DFT results

[r2SCAN+rVV10] bare W(110), surface W atom (bonded to 10 W, and to F of the adsorbate; 0.1 Å above the adsorbate-free surface's top heavy atom; one of 3 alike) beside intact adsorbed HfF4, coverage 0.88 per nm²: W-W bond length (min) = 2.71 Å, d_max(W–W) = 3.22 Å, r(W_surf–F_ads) = 2.16 Å